At the HSE06 level, a regular Si-Si bond near the interface of SiO2 on Si(001) under 1.5% biaxial compression (1.5 Å on the Si side of interface 1, site with 1 O and 3 Si bonded neighbours) (remark: one site in one model) shows a shortest distance across the site, Si-Si (charge state 0) of 2.30 Å.